{"formula": "thermal ALD Ru on Ru(0001), pulse sequence RuCl4 → CH3CH2I → H2", "case": "doses: 10 Pa for 2 s then 100 Pa for 10 s then 100 Pa for 10 s, with 5 s purges", "xc": "a mean-field microkinetic model on optB88-vdW//rev-vdW-DF2 (worse than guessing on published processes)", "remark": "this model missed its lab check; self-limited growth", "net Ru growth per cycle at 200 °C [atoms/nm²]": 2.1}